DFT results

[r²SCAN+rVV10//rev-vdW-DF2] the reaction Al(acac)(CH3)2* → Al(acac)(CH3)* + CH3* on Al/Ir-terminated IrAl(110), acac: acetylacetonate (remark: the same calculation in rev-vdW-DF2 missed its lab check): energy of the activated complex relative to the reactant in the gas phase = -2.13 eV
[scalar-relativistic r²SCAN] H–Zn pair (neutral atoms, isolated), lowest-lying state found, classical elastic scattering, repulsive part of the interaction, Zn initially at rest, vs. H lab kinetic energy (remark: not checked against measurements): cross-section for nuclear stopping at an energy of 102 eV = 2.31 eV Å², cross-section for nuclear stopping at an energy of 305 eV = 3.18 eV Å², cross-section for nuclear stopping at an energy of 1015 eV = 3.87 eV Å², cross-section for nuclear stopping at an energy of 3046 eV = 3.56 eV Å²
[harmonic transition-state theory on RPBE//rev-vdW-DF2] surface reaction CH2C(O)CHC(CH2)O(ads) → CH2CCHC(CH2)O(ads) + O(ads) on ScSi(010) with mixed Sc/Si termination (c < a < b) (remark: the program warned about an electronic state): base-10 logarithm of the per-site reverse rate constant in s⁻¹ at 300 °C and unit coverages = -3.2
[HSE06] polar o-ZrO2 with 12.5% of the cations replaced by Te, unstressed, one Zr28Te4O64 special quasi-random structure, single-domain, long axis labelled 1, positive 3 along the polarization relative to the fluorite parent phase (remark: not checked against measurements): elastic stiffness C44 = 88 GPa, elastic stiffness C55 = 82 GPa, elastic stiffness C66 = 103 GPa
[RPBE//r²SCAN+rVV10] clean Si(001)-(2×1) with a top layer of Ge, reaction N (adatom) + Ge (top layer) → N (top layer) + Ge (adatom) (an adatom's exchange into the top layer), slab model with a 2.36 nm² lateral cell (remark: not checked against measurements): reaction energy (ΔE_rxn) = -0.82 eV, reaction energy for forming the product at the most favorable site found = -0.97 eV
[BEEF-vdW on rescaled rev-vdW-DF2 geometries] P-doped stepped Ru(10-15) (one dopant atom on the Ru site 0.8 Å below the surface) (remark: the same calculation in rev-vdW-DF2 missed its lab check on pure metals): formation energy of substitutional P at the Ru site relative to PH3(g) − 3/2 H2(g) and Ru(s) = -1.36 eV, seg. energy (ref. like site at depth 3.9 Å, negative favors this site) = -1.67 eV
[PBEsol] Ge(100)-(2×1), with one H on each dimer atom, band of the rock of CH3 bonded to C (mixed with the rock of CH2 bonded to C and N; the 3rd highest in wavenumber of 4 such; one mode per cell) at the reacting site after the step Ge-H* + Hf(NEtMe)4 → Ge-Hf(NEtMe)3* + HNEtMe, 1.3 nm² cell (remark: the product may have lower forms): harmonic wavenumber = 762 cm-1
[rev-vdW-DF2//r²SCAN+rVV10] a-SiO2 with a surface OH coverage of 4.1 per nm², reaction O-H* + Hf(NEtMe)4 → O-Hf(NEtMe)3* + HNEtMe (Hf(NEtMe)4 = tetrakis(ethylmethylamido)hafnium) at a full inhibitor layer of acetic acid (bound by AcOH + OH* → C2H3O2* + H2O; 3.4 per nm²), 1.45 nm² of surface per supercell (remark: not checked against measurements; one patch of a glass that a learned potential made; the slab has a lower form): reaction energy with the products still adsorbed, referenced to the separated reactants = -0.78 eV, reaction energy from the separated reactants to the separated products = -0.86 eV
[r²SCAN+rVV10] otherwise H-covered Si(001) with a (2×1) reconstruction, reaction Si2H6(g) → Si2H5* + H* (dissociative adsorption; Si2H5 goes to the Ge atom and H to the Si atom) at the two atoms of one dimer (bare Si and bare Ge), slab model with a 2.36 nm² lateral cell: R(Si-Ge) in the transition-state geometry, new bond = 2.83 angstrom, R(H-Si) in the transition-state geometry, new bond = 1.58 angstrom, TS bond length of the Si–H bond that is cleaved = 1.78 angstrom, lower limit of the transition-state imaginary frequency = 132 cm-1
[PBEsol ΔSCF on r²SCAN+rVV10 geometries] clean CoSi2(111) surface with Si–Co–Si trilayer termination, C atom (in CH3; bonded to 3 H, and to Si of the surface) of reacted AlMe2(OiPr) (split into C4H10AlO (on Co and Si) and CH3 (on Si)), coverage 0.91 × 10¹⁴ cm⁻² (remark: its lab check passed, but had no case like this; other products may be lower): C 1s binding energy (referenced to the Fermi level, calibrated to one measured line) = 283.51 eV
[r²SCAN+rVV10] amorphous phase of HfO2, reaction Hf-O + NH3 → Hf-NH2 + H-O of one molecule with one Hf-O bond, site: one bond selected for low TS energy, length: 3.55 Å, attacked Hf neighbours: 6 O, leaving O neighbours: 3 Hf, angles to the bond at O: 85°, 95°, 126° (remark: barely checked against measurements; a learned potential made the glass; other bonds change too; probably about 0.2 eV too low, to judge by coupled cluster on molecules; the search is unsure in glasses with a metal; the attacked bond doesn't fully break): ΔE‡ relative to the molecule's lowest minimum beside the bond = 0.34 eV
[LC-ωPBE-D3(BJ)/SMD//B3LYP-D4] aqueous cleavage of the B-N bond of B(OH)2-NHB(NH2)2 (a cluster model of boron nitride) by water, in neat water with 3 additional explicit waters, associative route (remark: this method missed its lab check; the change with temperature is unreliable): per-bond log10 TST rate (rate in s⁻¹) in water alone at T = 80 °C = -0.8, per-bond log10 TST rate (rate in s⁻¹) in water alone at T = 160 °C = -0.1
[rev-vdW-DF2] vacancy of Se beside a vacancy of Se in free-standing monolayer PdSe2 (pentagonal) (remark: not checked against measurements): energy of formation when neutral, from solid selenium = 4.13 eV, ΔE_f, neutral charge state, Se-rich conditions = 4.13 eV, ΔE_f, neutral charge state, Pd-rich conditions = 3.75 eV
[transition-state theory on optB88-vdW//r²SCAN+rVV10] W(110)-(2×1)-O (0.5 ML, threefold hollow sites), reaction SiMe3(NMe2) → SiMe3* + NMe2* (SiMe3(NMe2) = (dimethylamino)trimethylsilane), at a gas pressure of 10 Pa, in a 1.13 nm² simulation cell (remark: r2SCAN+rVV10 missed its lab check on sticking probabilities; with estimated vibrations): lg(r_net / s⁻¹) per site, competing pathways excluded, T = 150 °C = -2.4, lg(r_net / s⁻¹) per site, competing pathways excluded, T = 250 °C = -2.6, lg(r_net / s⁻¹) per site, competing pathways excluded, T = 350 °C = -2.8, lg(r_net / s⁻¹) per site, competing pathways excluded, T = 450 °C = -3.6
[HSE06 on r²SCAN geometries] InGaZnO4 (amorphous), In atom (bonded to 6 O; 3.33 Å from the defect) at an O vacancy holding one H (charge +1; as H on metal; the missing O was bonded to 2 In and 1 Ga; nearest metals Ga at 1.9 Å, In at 2.1 Å, In at 2.7 Å, In at 3.5 Å and In at 3.6 Å) (remark: such values missed their lab check, which had only other elements; a learned potential made the glass): QCC C_Q for In-115 = 150 MHz
[detailed balance with unit sticking on rev-vdW-DF2] N2O on Ir(111) (remark: this method missed its lab check on binding energies): log₁₀ of the desorption rate coefficient in s⁻¹ at 200 °C = 10.4, log₁₀ of the desorption rate coefficient in s⁻¹ at 300 °C = 11.4, log₁₀ of the desorption rate coefficient in s⁻¹ at 400 °C = 12.1